{"compound": "chalcopyrite AuInTe2", "method": "PBEsol+D3", "atomic volume [Å³ per atom]": 32.5}
{"compound": "trigonal ZrMo2SiC4", "space_group": "No. 156", "system": "(10-10) biaxial strain, ε = +1%", "method": "PET-OMat-S (machine-learned potential)", "atomic volume [Å³ per atom]": 13.2}